Calculated properties

Ga1 Mn1 Mo1 O6 (P4₂nm) | r²SCAN+U and HSE06 | electronic permittivity 7.48 | ionic permittivity 19.6 | refractive index 2.74 | birefringence 0.293 | reflectance below the gap 0.216 | electronic polarisability 14.9 Å³ per formula unit
half-Heusler LuNiSb | r2SCAN meta-GGA | electronic permittivity 16.8 | ionic permittivity 2.91 | refractive index 4.09 | birefringence 0.000 | reflectance below the gap 0.369 | electronic polarisability 12.1 Å³ per formula unit
O5 Si1 V2 (Fddd) | HSE06 hybrid DFT | electronic permittivity 3.86 | refractive index 1.97 | birefringence 0.108 | reflectance below the gap 0.106 | electronic polarisability 10.5 Å³ per formula unit
Ag1 O8 Pt1 S2 (C2/m) | r²SCAN and HSE06 | electronic permittivity 3.46 | ionic permittivity 4.15 | refractive index 1.86 | birefringence 0.098 | reflectance below the gap 0.090 | electronic polarisability 17.0 Å³ per formula unit
anti-CdCl2-type Cs₂O (R3̄m) | HSE06 hybrid DFT | electronic permittivity 3.63 | refractive index 1.90 | birefringence 0.070 | reflectance below the gap 0.097 | electronic polarisability 10.7 Å³ per formula unit
ScAlSe3 (Ama2) | r²SCAN and r²SCAN+rVV10 | electronic permittivity 5.92 | ionic permittivity 4.34 | refractive index 2.43 | birefringence 0.428 | reflectance below the gap 0.174 | electronic polarisability 19.6 Å³ per formula unit
Gd1 O2 (C2/m) | r²SCAN and HSE06 | electronic permittivity 3.83 | ionic permittivity 9.56 | refractive index 1.96 | birefringence 0.099 | reflectance below the gap 0.105 | electronic polarisability 4.68 Å³ per formula unit
CoC₆O₂N₆H₈ (C2/m) | HSE06 hybrid DFT | electronic permittivity 2.63 | refractive index 1.62 | birefringence 0.331 | reflectance below the gap 0.056 | electronic polarisability 20.1 Å³ per formula unit
Ag1 Au1 S4 Y2 (P6̄m2) | r²SCAN and r²SCAN+rVV10 (remark: has imaginary modes) | electronic permittivity 5.42 | ionic permittivity 3.92 | refractive index 2.33 | birefringence 0.304 | reflectance below the gap 0.159 | electronic polarisability 30.0 Å³ per formula unit
Bi10 Mo3 O24 (C2) | HSE06 hybrid DFT | electronic permittivity 4.87 | refractive index 2.21 | birefringence 0.051 | reflectance below the gap 0.142 | electronic polarisability 78.4 Å³ per formula unit
O8 Sc1 Se2 V1 (P2₁/c) | r2SCAN meta-GGA | electronic permittivity 3.89 | ionic permittivity 8.38 | refractive index 1.97 | birefringence 0.100 | reflectance below the gap 0.107 | electronic polarisability 19.1 Å³ per formula unit
Ga1 O6 Rh1 Zn3 (R3m) | r2SCAN meta-GGA | electronic permittivity 5.05 | ionic permittivity 4.95 | refractive index 2.25 | birefringence 0.229 | reflectance below the gap 0.148 | electronic polarisability 16.9 Å³ per formula unit
La1 P3 Sr3 (P2₁3) | HSE06 hybrid DFT | electronic permittivity 8.37 | refractive index 2.89 | birefringence 0.000 | reflectance below the gap 0.236 | electronic polarisability 32.8 Å³ per formula unit
Ag2 Se1 Te3 Y2 (Cm) | r²SCAN and r²SCAN+rVV10 | electronic permittivity 9.41 | ionic permittivity 8.24 | refractive index 3.07 | birefringence 0.134 | reflectance below the gap 0.258 | electronic polarisability 39.4 Å³ per formula unit
Pb2TeO5 (C2/c) | r2SCAN meta-GGA | electronic permittivity 5.32 | ionic permittivity 21.0 | refractive index 2.31 | birefringence 0.086 | reflectance below the gap 0.156 | electronic polarisability 16.7 Å³ per formula unit
hexagonal TlNiF3 (P63/mmc) | r²SCAN+U and HSE06 | electronic permittivity 3.14 | ionic permittivity 11.4 | refractive index 1.77 | birefringence 0.004 | reflectance below the gap 0.078 | electronic polarisability 7.05 Å³ per formula unit
Bi2VO5 (Ama2) | r²SCAN+U and HSE06 (remark: has imaginary modes) | electronic permittivity 5.56 | refractive index 2.36 | birefringence 0.085 | reflectance below the gap 0.163 | electronic polarisability 16.1 Å³ per formula unit | highest polar longitudinal frequency 949 cm-1
Na(H3PO4)(HSO4) (P21) | r²SCAN and r²SCAN+rVV10 | electronic permittivity 2.28 | ionic permittivity 2.75 | refractive index 1.51 | birefringence 0.048 | reflectance below the gap 0.041 | electronic polarisability 11.0 Å³ per formula unit
Ba2 In1 La1 Se5 (Cmc2₁) | HSE06 hybrid DFT | electronic permittivity 5.98 | refractive index 2.45 | birefringence 0.091 | reflectance below the gap 0.176 | electronic polarisability 41.4 Å³ per formula unit
SrZn2As2 (P-3m1) | HSE06 hybrid DFT | electronic permittivity 10.1 | refractive index 3.18 | birefringence 0.120 | reflectance below the gap 0.272 | electronic polarisability 20.1 Å³ per formula unit
B36 C1 Mg3 Si9 (R3m) | r2SCAN meta-GGA | electronic permittivity 9.01 | ionic permittivity 11.3 | refractive index 3.00 | birefringence 0.083 | reflectance below the gap 0.250 | electronic polarisability 83.5 Å³ per formula unit
B2 Bi2 O7 Sr1 (P6₃/m) | HSE06 hybrid DFT | electronic permittivity 4.37 | refractive index 2.09 | birefringence 0.096 | reflectance below the gap 0.124 | electronic polarisability 19.4 Å³ per formula unit
Sr2TaN3 (C2/c) | HSE06 hybrid DFT | electronic permittivity 5.04 | refractive index 2.25 | birefringence 0.059 | reflectance below the gap 0.147 | electronic polarisability 14.6 Å³ per formula unit
Fe2 O9 S2 (C2/m) | r²SCAN+U and HSE06 | electronic permittivity 3.37 | ionic permittivity 5.79 | refractive index 1.84 | birefringence 0.054 | reflectance below the gap 0.087 | electronic polarisability 16.4 Å³ per formula unit